Computed values

formula, case, method, remark, harmonic O–H bond-stretching wavenumber [cm^-1], R_O-H [angstrom], QB(H) [e]
interstitial H in non-crystalline InGaZnO₄, "defect charge +1, hydroxyl bridging Ga and In via its O, with bonds of 1.87 and 2.21 Å respectively, H to next O 1.71 Å", DFT-r2SCAN, a learned potential made the glass; this method's wavenumbers just missed their lab check, 3162, 0.991, 0.60